Calculated properties

When a C atom (in C5H2F6O2; bonded to H and 2 C) of reacted hexafluoroacetylacetone (enol) (inserted into a surface Ge-Si bond) on OH/H-terminated Si0.5Ge0.5(100) (OH on Si and H on Ge of each dimer, alternating sides along the row) (areal coverage of 0.82 per square nanometer) is calculated with r2SCAN+rVV10 (remark: one random arrangement of the alloy; other products may be lower), the d(C–H) is 1.08 Å, the shortest C–C bond length is 1.34 Å, the largest bond length d(C–C) is 1.50 Å and the height along the surface normal, measured from the adsorbate-free slab's topmost heavy atom is 0.9 Å.
When a C atom (bonded to 2 H, N and C) of intact adsorbed (3-dimethylaminopropyl)dimethylindium on amorphous InGaZnO4 with a surface OH density of 6.9 nm⁻² (areal coverage of 0.86 per square nanometer) is calculated with r2SCAN+rVV10 (remark: one small patch, and a learned potential made the glass; the surface is metastable, as it has a lower form; partly dissociated, with a bond stretched by over 18%; a bond of the surface opens), the d(C–H) is 1.09 Å, the d(C–N) is 1.50 Å, the d_C-C is 1.53 Å and the height along the surface normal, measured from the adsorbate-free slab's topmost heavy atom is 0.9 Å.
We ran r2SCAN+rVV10 on a C atom (in C10H14CuO4; bonded to 3 H and C; one of 4 alike) of the adsorbed product of the step Cu(acac)2 → Cu(acac)* + acac* on pristine copper (111) substrate (areal coverage of 1.14 per square nanometer) (remark: the product may have lower forms) and found that its d(C–H) is 1.09 Å, its d_C-C is 1.50 Å and its height along the surface normal, measured from the adsorbate-free slab's topmost heavy atom is 3.7 Å.
We ran r2SCAN+rVV10 on a C atom (bonded to 2 H, C and S) of intact adsorbed EtSH on amorphous HfO2 with 6.7 F per nm² (coverage 0.84 per nm²) (remark: one small patch, and a learned potential made the glass; the surface is metastable, as it has a lower form) and found that its d(C–H) is 1.09 Å, its d_C-C is 1.52 Å, its d(C–S) is 1.84 Å and its height along the surface normal, measured from the adsorbate-free slab's topmost heavy atom is 0.8 Å.
When a C atom (in C9H15Pt; bonded to 2 H and C, and to Pt of the surface) of the adsorbed product of the step Pt(MeCp)Me3 → C9H15Pt* + H* (Pt(MeCp)Me3 dissociates at a C-H bond of the ring's methyl) on Pt(111), with a quarter layer of O in fcc hollows (2×2) (coverage 0.94 per nm²) is calculated with r2SCAN+rVV10 (remark: the program warned about the relaxation's electronic state; the product may have lower forms), the d(C–H) is 1.09 Å, the d_C-C is 1.46 Å, the carbon–platinum bond distance to the surface is 2.08 Å and the height along the surface normal, measured from the adsorbate-free slab's topmost heavy atom is 1.0 Å.
When a C atom (bonded to H and 2 C, and to Ni of the surface) of intact adsorbed CoCp2 on clean (010)-oriented NiSi surface (Pnma convention, b shorter than a and c) (areal coverage of 0.89 per square nanometer) is calculated with r2SCAN+rVV10 (remark: the thin slab distorts; the surface is metastable, as it has a lower form; partly dissociated, with a bond stretched by over 18%; a bond of the surface opens), the d(C–H) is 1.08 Å, the shortest C–C bond length is 1.40 Å, the largest bond length d(C–C) is 1.43 Å, the carbon–nickel bond distance to the surface is 2.37 Å and the height along the surface normal, measured from the adsorbate-free slab's topmost heavy atom is 2.5 Å.
We ran r2SCAN+rVV10 on a C atom (in CH3Al; bonded to 3 H and Al) of reacted AlMeCl2 (split into CH3Al (on Mo) and 2 × Cl (on Mo)) on pristine molybdenum (110) substrate (areal coverage of 0.89 per square nanometer) (remark: other products may be lower) and found that its d(C–H) is 1.09 Å, its d(C–Al) is 1.95 Å and its height along the surface normal, measured from the adsorbate-free slab's topmost heavy atom is 4.0 Å.
We ran r2SCAN+rVV10 on a C atom (in C4H10Al; bonded to 3 H and C; 4.0 Å above the adsorbate-free surface's top heavy atom) of reacted AlEt3 (split into C4H10Al (on O) and C2H5 (on Zn)) on (0001)-oriented wurtzite-phase ZnO, surface-hydroxylated to 5.6 bridging OH groups/nm² (areal coverage of 0.92 per square nanometer) (remark: the slab has an unscreened polarization field; other products may be lower) and found that its d(C–H) is 1.09 Å and its d_C-C is 1.54 Å.